[r²SCAN0] beta-Al2TiO5: calculated maximum gap around the Fermi energy = 5.953 eV, calculated E_gap (HOMO-LUMO) = 5.953 eV
[PET-MAD-S 1.6 (machine-learned potential)] orthorhombic CdHgSnSiP4 (space group Ama2): transverse acoustic velocity v_T in polycrystalline form = 2.458 km/s, Debye temperature Θ_D from the average sound velocity = 285.9 K
[TM] monoclinic Pb4SnS2Se3 (010) (space group Cm), 6.4 Å film: ionization energy = 4.43 eV
[HSE06] La3SnO3 (space group C2/m) (remark: doubtful: the average over energy may be far from the value at the Fermi level itself, and can even change the other way): near-Fermi-level density of states (DOS, window half-width ≈ 0.4 eV) = 0.169 states/eV per atom
[r2SCAN] cubic ZrMoZn4 (space group F-43m), Mn dopant on a Mo site (Mn_Mo), 1 in 4: a-axis lattice constant = 7.124 Å, mean dopant-site bond length (CN = 16) = 3.017 Å, change in cell volume per atom = 0.842 %
[PBEsol] orthorhombic Sr3Ga4 (100) (space group Immm), 8.6 Å film: work function φ = 3.05 eV
[HSE06] Y2PtN2 (space group I4/mmm), C substituting for N, 1 in 10: energy of substitution = 3.28 eV
[HISS] tetragonal Sc5Ru4In (space group P4/mmm): calculated electronic band gap = 0.00 eV
[vdW-DF3-opt2] tetragonal Nb2FePd (space group P4/mmm): near-Fermi-level density of states (DOS, window half-width ≈ 0.4 eV) = 0.921 states/eV per atom
[PBEsol+U] NiTaO4 (space group I41md), (110) surface, 11.6 Å film: magnetic moment per atom = 0.17 μB/atom
[r2SCAN] hexagonal HfSe (space group P6_3/mmc), neutral Se vacancy (V_Se), 36-atom cell: near-Fermi-level density of states (DOS, window half-width ≈ 0.4 eV) = 0.357 states/eV per atom
[rVV10] hexagonal Ge3SiC4 (space group P-6m2), neutral Ge vacancy (V_Ge) (site 1 of 2), 32-atom cell (remark: doubtful: the moment doesn't fit the electron count, so bands are partly filled on this k-mesh): calculated maximum gap around the Fermi energy = 0.439 eV, calculated E_gap (HOMO-LUMO) = 0.000 eV
[HSE06] monoclinic Ba8ZnGa2 (space group C2/m) (remark: doubtful: it includes the strain energy of another functional's geometry): heat of formation = -0.16 eV atom⁻¹
[PBEsol] orthorhombic BaVO3Cl (space group Pnma), S dopant on an O site (S_O) (2-fold site), 1 in 24: calculated maximum gap around the Fermi energy = 1.439 eV, calculated E_gap (HOMO-LUMO) = 1.439 eV
[PET-OMat-S (machine-learned potential)] MoCrC (space group P3m1): Hill-averaged shear modulus G_H = 129.0 GPa, polycrystalline Young's modulus (Hill) = 329.4 GPa, c11 = 450.6 GPa, c12 = 137.9 GPa, c13 = 150.1 GPa, c33 = 438.4 GPa
[vdW-DF-cx] monoclinic CaY2HfP4 (space group P2/m), Nb dopant on a Hf site (Nb_Hf), 1 in 4: near-Fermi-level density of states (DOS, window half-width ≈ 0.4 eV) = 0.199 states/eV per atom
[PBEsol] monoclinic Ti3Ni4Si4 (space group C2/m), Mn dopant on a Ti site (Mn_Ti) (6-fold site), 1 in 9 (remark: doubtful: the moment doesn't fit the electron count, so bands are partly filled on this k-mesh): total magnetization of the cell = 3.218 μB, maximum local spin moment = 3.063 μB
[MS1] Ba5As2 (space group C2/c): near-Fermi-level density of states (DOS, window half-width ≈ 0.4 eV) = 0.828 states/eV per atom
[PBEsol] cubic ZrIr7 (space group Fm-3m), neutral Ir vacancy (V_Ir) (next to 10 Ir and 2 Zr), 32-atom cell: near-Fermi-level density of states (DOS, window half-width ≈ 0.4 eV) = 0.766 states/eV per atom
[r2SCAN] LuCuZnAs2 (space group P3m1), (11-20) surface, 6.0 Å film: average nearest-neighbour interatomic distance = 2.494 Å, film thickness (nucleus to nucleus) = 4.433 Å, shortest nearest-neighbor distance = 2.362 Å
[r²SCAN+rVV10] Sc2IrAl (space group P4/mmm), (110) surface, 11.6 Å film (remark: doubtful: it includes the strain energy of another functional's geometry): E_surf = 1.70 J/m²
[r²SCAN+D3(BJ)] trigonal HfSnPtS6 (space group P3m1), neutral Hf-on-Sn antisite (Hf_Sn), 36-atom cell: average nearest-neighbor outward relaxation at the defect site = -0.004 Å, largest atomic shift in the host crystal = 0.016 Å
[r2SCAN] monoclinic ScInAl6N8 (space group C2/m), P dopant on a N site (P_N) (site 3 of 4), 12.5% P: mean dopant-site bond length (CN = 6) = 2.766 Å, change in cell volume per atom = 30.02 %
[r²SCAN+rVV10] Mo2STe3 (space group C2/m), sheet, 3 layers: energy of cleavage = 0.38 J/m²
[PBEsol] tetragonal Al2SSe2 (space group I4_1md), Sb dopant on a S site (Sb_S), 1 in 6: total magnetization of the cell = 1 μB, maximum local spin moment = 0.344 μB
[GAM] TiNbMo6 (space group P4/mmm), Mn substituting for Mo (site 2 of 3), 1 in 24: energy of substitution = 1.18 eV
[PET-MAD-S 1.6 (machine-learned potential)] orthorhombic Sr2PtZn (space group Amm2): Hill-averaged shear modulus G_H = 22.75 GPa, polycrystalline Young's modulus (Hill) = 57.91 GPa, Voigt-Reuss-Hill Poisson ratio ν_VRH = 0.273, longitudinal sound velocity v_l (polycrystalline) = 3.364 km/s, transverse acoustic velocity v_T in polycrystalline form = 1.881 km/s, Debye temperature Θ_D from the average sound velocity = 205.0 K
[r2SCAN] MgZn7S5Te3 (space group Cm), Al substituting for Zn (site 4 of 7), 1 in 14: energy of substitution = 1.08 eV
[OFR2] tetragonal FeCo4Ni4 (space group I4/mmm) (remark: doubtful: it includes the strain energy of another functional's geometry): heat of formation = -0.01 eV atom⁻¹
[PBEsol] monoclinic CuMoO4 (space group C2/c): spin polarization ratio near the Fermi energy = -9.52 %, maximum local spin moment = 0.498 μB
[r²SCAN+SOC] Y8PtGe3Te4 (space group R-3m): near-Fermi-level density of states (DOS, window half-width ≈ 0.4 eV) = 0.374 states/eV per atom
[r2SCAN] tetragonal Sc4FeCo3 (space group I4/mmm), Rh dopant on a Co site (Rh_Co) (site 1 of 2), 1 in 12: near-Fermi-level density of states (DOS, window half-width ≈ 0.4 eV) = 0.534 states/eV per atom